{"compound": "S substituting for Al at the IrAl(110)/Ta-terminated WC-type TaN(0001) coincidence interface", "system": "substitutional on Al (1.2 Å from the interface plane, one solute per 1.14 nm²), 9:16 commensurate cells, misorientation 5.9°, TaN strains -0.4% and -4.2%", "method": "DFT-r2SCAN", "remark": "not checked against measurements; an idealized interface, with no sites tried inside the TaN", "energy of the segregated solute minus that of the solute on a substitutional site in bulk IrAl [eV]": -2.00}